DFT results

## Hf2Si2SO7 (Cm), +5.4% shear strain between [100] and [010]
DFT-PBE results
calculated E_gap: 3.5 eV

## PbCdSe₂ (P3m1)
GLLB-SC results
me*: 0.39 mₑ

## Nb3AsP2 (C2), +1.6% biaxial strain in the (001) plane
DFT-r2SCAN results
calculated E_gap: 0.0 eV

## Mg₃Zn₅O₈ (P3m1), +2% biaxial strain in the (11-20) plane
DFT-PBEsol results
a-axis lattice constant: 3.289 Å
length of lattice vector c: 21.09 Å
density: 4.529 g cm⁻³
mean distance to the closest neighbouring atom: 1.984 Å
shortest Zn–neighbor distance in the first coordination shell: 1.987 Å
first-shell Zn bond distance (max.): 2.001 Å